First-principles data

With LDA, we obtain for O6Si2Sn (C2) (remark: doubtful: it includes the strain energy of another functional's geometry) a ΔEf of -2.6 eV/atom.
Calculations on AsAu2O8Sb (C2) with SCAN (remark: doubtful: it includes the strain energy of another functional's geometry) yield a ΔEf of -0.8 eV/atom.
With r2SCAN, we obtain for GeMnO4 (Cmmm) (remark: not the ground state; doubtful: it includes the strain energy of another functional's geometry) a ΔEf of -1.9 eV/atom.
With PBE, we obtain for Al2BaHfO6 (P4/mmm) a ΔEf of -2.8 eV/atom.
With PBE, we obtain for HfO8Ti2Zr (Pm) a ΔEf of -3.2 eV/atom.
With MACE-MPA-0 (machine-learned potential), we obtain for CdPbSSe (R3m) a ΔEf of -0.5 eV/atom.
Calculations on Co12P7Sc2 (P-6) with PBE yield a ΔEf of -0.8 eV/atom.
Calculations on MoN3NbTi (Imm2) with PBE yield a ΔEf of -1.0 eV/atom.
Calculations on Au5Sb (R32) with PBEsol yield a ΔEf of 0.0 eV/atom.
With PBE, we obtain for ZrV2H4 (I41/a) a ΔEf of -0.3 eV/atom.
With PBEsol, we obtain for defect chalcopyrite HgIn2Te4 a ΔEf of -0.2 eV/atom.
Calculations on Ga4In3Sb7 (R3m) with PET-OMat-S (machine-learned potential) yield a ΔEf of -0.1 eV/atom.
With PET-OMAD-S (machine-learned potential), we obtain for GeHf5N8 (F-43m) a ΔEf of -1.5 eV/atom.
With PBE+D3, we obtain for Mg2SiO4 (Pbam) (remark: doubtful: it includes the strain energy of another functional's geometry) a ΔEf of -2.8 eV/atom. Experimentally, Mg2SiO4 (Pnma) has a formation enthalpy of -2174 kJ/mol (298 K).
Calculations on Na2Se4W (P-62m) with AM05 (remark: doubtful: it includes the strain energy of another functional's geometry) yield a ΔEf of -0.5 eV/atom.
Calculations on O3SSr (P2_1/m) with SevenNet-0 (machine-learned potential) yield a ΔEf of -2.2 eV/atom. In the lab, O3SSr (phase not stated) shows a formation enthalpy of -1177 kJ/mol (298 K).